First-principles data

We ran MACE-MPA-0 (machine-learned potential) on substitutional aluminum on the zirconium site (AlZr) in AlB2-type zirconium diboride (1 of 8 replaced) and found that its substitutional energy is 3.77 eV.
When substitutional lithium on the tantalum site (LiTa) in TaCo<sub>2</sub> (space group Fd-3m) (1 of 8 replaced) is calculated with PBEsol, the substitutional energy is 1.28 eV.
When substitutional zinc on the gallium site (ZnGa) in In<sub>2</sub>GaP<sub>3</sub> (space group P2<sub>1</sub>) (1 of 4 replaced) is calculated with r2SCAN, the substitutional energy is 0.95 eV.
When substitutional beryllium on the lithium site (BeLi) in LiZrPdAl (space group F-43m) (1 of 8 replaced) is calculated with r2SCAN, the substitutional energy is 0.74 eV.
When substitutional lanthanum on the yttrium site (LaY) in Y<sub>2</sub>Pt<sub>3</sub>Cu (space group P6<sub>3</sub>/mmc) (1 of 12 replaced) is calculated with HSE06, the substitutional energy is 0.39 eV.
When substitutional manganese on the iron site (MnFe) in KFeSe<sub>2</sub> (space group C2/c) (1 of 8 replaced) is calculated with r2SCAN, the substitutional energy is -0.42 eV.
When substitutional tin on the indium site (SnIn) in Ba<sub>2</sub>RuInO<sub>6</sub> (space group Fm-3m) (1 of 4 replaced) is calculated with LDA (remark: not the ground state; doubtful: it includes the strain energy of another functional's geometry), the substitutional energy is -0.03 eV.
We ran r2SCAN on Hf substituting for Nb (next to 12 Co, 1 Nb and 3 Pt) in Nb3Co8Pt (space group P3m1) (1 in 9) (remark: not the ground state; doubtful) and found that its substitutional energy is -0.79 eV.
We ran PET-OMat-S (machine-learned potential) on Sb substituting for Pd in L12 PdCu3 (space group Pm-3m) (1 in 8) and found that its substitutional energy is 0.63 eV.
We ran rVV10 on P substituting for C (site 2 of 2) in C3N (space group Cmmm) (1 in 24) (remark: doubtful) and found that its substitutional energy is 3.64 eV.
We ran HSE06 on substitutional rhenium on the zirconium site (ReZr) in BaZrO<sub>3</sub> (BZO) (space group I4/mcm) (1 of 6 replaced) (remark: doubtful: it includes the strain energy of another functional's geometry) and found that its substitutional energy is 6.64 eV.
When substitutional gallium on the boron site (GaB) (6-fold site) in Nb<sub>7</sub>Ru<sub>6</sub>B<sub>8</sub> (space group P6/m) (1 of 16 replaced) is calculated with r2SCAN, the substitutional energy is 1.48 eV.
We ran PET-OMat-S (machine-learned potential) on substitutional phosphorus on the antimony site (PSb) in half-Heusler ThRhSb (1 of 8 replaced) and found that its substitutional energy is 0.41 eV.
When Cu substituting for Ag in AgP3O8 (space group C2/m) (1 in 4) is calculated with vdW-DF3-opt2 (remark: doubtful: it includes the strain energy of another functional's geometry), the substitutional energy is 0.18 eV.
When substitutional phosphorus on the tellurium site (PTe) (site 2 of 2) in La<sub>6</sub>GeTe<sub>3</sub>S<sub>2</sub> (space group C2/m) (1 of 9 replaced) is calculated with PET-OMAD-S (machine-learned potential), the substitutional energy is 0.17 eV.
When substitutional indium on the zinc site (InZn) in MgCdZn<sub>2</sub>Te<sub>4</sub> (space group Amm2) (1 of 8 replaced) is calculated with HSE06 (remark: doubtful: it includes the strain energy of another functional's geometry), the substitutional energy is 1.31 eV.
We ran PBEsol on substitutional copper on the nickel site (CuNi) (next to 4 Mn and 8 Ni) in MnNi<sub>6</sub>Ga (space group P4/mmm) (1 of 24 replaced) and found that its substitutional energy is 0.23 eV.
We ran HSE06 on substitutional lead on the germanium site (PbGe) in alpha-germanium monotelluride (1 of 27 replaced) and found that its substitutional energy is -0.52 eV.
We ran PBEsol on substitutional molybdenum on the vanadium site (Mo<sub>V</sub>) (next to 1 Rh and 13 V) in V<sub>7</sub>Rh (space group I4/mmm) (1 of 28 replaced) and found that its substitutional energy is -0.08 eV.
When substitutional antimony on the aluminum site (SbAl) (site 1 of 2) in D022 titanium trialuminide (1 of 27 replaced) is calculated with BEEF-vdW (remark: doubtful: it includes the strain energy of another functional's geometry), the substitutional energy is 0.76 eV.
When substitutional antimony on the zirconium site (SbZr) (6-fold site) in Zr<sub>3</sub>AlC<sub>2</sub> MAX phase (1 of 18 replaced) is calculated with PET-OMat-S (machine-learned potential), the substitutional energy is 6.57 eV.
We ran PBEsol on substitutional antimony on the tellurium site (SbTe) in RbScTe<sub>2</sub> (space group R-3m) (1 of 14 replaced) (remark: doubtful: the k-mesh, or the interpolation on it, may be too coarse) and found that its substitutional energy is 1.77 eV.
When substitutional indium on the aluminum site (InAl) in SrNi<sub>3</sub>Al<sub>2</sub> (space group P6/mmm) (1 of 12 replaced) is calculated with r2SCAN, the substitutional energy is 0.80 eV.
When substitutional zinc on the aluminum site (ZnAl) (site 1 of 3) in WAl<sub>5</sub> (space group P6<sub>3</sub>22) (1 of 40 replaced) is calculated with HSE06 (remark: doubtful: it includes the strain energy of another functional's geometry), the substitutional energy is 0.57 eV.
When Sb substituting for Mo in MoAl5 (space group P6322) (1 in 8) is calculated with r²SCAN+SOC (remark: doubtful: it includes the strain energy of another functional's geometry), the substitutional energy is 4.59 eV.
When substitutional indium on the titanium site (InTi) in Ti<sub>2</sub>Pd<sub>3</sub> (space group C2/m) (1 of 12 replaced) is calculated with vdW-DF2 (remark: doubtful: it includes the strain energy of another functional's geometry), the substitutional energy is 0.29 eV.
When substitutional tin on the indium site (SnIn) (site 2 of 2) in Ti<sub>4</sub>AuIn<sub>3</sub> (space group P4/mmm) (1 of 12 replaced) is calculated with TM (remark: doubtful: it includes the strain energy of another functional's geometry), the substitutional energy is -0.37 eV.
We ran r2SCAN on substitutional arsenic on the nickel site (AsNi) (site 2 of 3) in Ba<sub>6</sub>Ni<sub>5</sub>O<sub>15</sub> (space group R32) (1 of 5 replaced) (remark: doubtful) and found that its substitutional energy is -1.76 eV.
When substitutional sulfur on the oxygen site (SO) (site 3 of 3) in WO<sub>3</sub> (tungsten(VI) oxide) (space group P2<sub>1</sub>2<sub>1</sub>2<sub>1</sub>) (1 of 24 replaced) is calculated with PBEsol, the substitutional energy is 3.54 eV.
We ran r2SCAN on substitutional sulfur on the selenium site (SSe) in Y<sub>3</sub>Sb<sub>2</sub>Se (space group P-3m1) (1 of 4 replaced) and found that its substitutional energy is -0.22 eV.
When substitutional antimony on the vanadium site (Sb<sub>V</sub>) (12-fold site) in V<sub>3</sub>B<sub>2</sub> (space group P4/mbm) (1 of 18 replaced) is calculated with LDA (remark: doubtful: it includes the strain energy of another functional's geometry), the substitutional energy is 2.85 eV.
When substitutional antimony on the selenium site (SbSe) (next to 3 Sn) in SnPtS<sub>3</sub>Se (space group Cm) (1 of 6 replaced) is calculated with r²SCAN+D3(BJ), the substitutional energy is 2.05 eV.